First-principles data

- tetragonal SnCd₃Te₄ (I-42m, No. 121): LDA mean atomic volume 35.1 Å3/atom
- LiAgGa2S4 (I-42m), +1.2% biaxial strain in the (001) plane: PBEsol mean atomic volume 20.3 Å3/atom
- In3AlN3As (Cm): N12 mean atomic volume 16.4 Å3/atom
- orthorhombic FeIr₅ (Cmmm, No. 65), uniaxial strain ε = +2.4% along [100]: PET-OMat-S (machine-learned potential) mean atomic volume 14.2 Å3/atom
- monoclinic ZrZnGa (C2/m, No. 12): r²SCAN+D3(BJ)-ATM mean atomic volume 16.9 Å3/atom
- orthorhombic IrRh₅Co₄ (Cmmm, No. 65): r²SCAN (remark: not the ground state; doubtful) mean atomic volume 13.0 Å3/atom
- trigonal InGa₃As₄ (P3m1, No. 156): PBEsol mean atomic volume 24.0 Å3/atom
- triclinic Lu₃CuO₆ (P-1, No. 2): PBEsol mean atomic volume 12.0 Å3/atom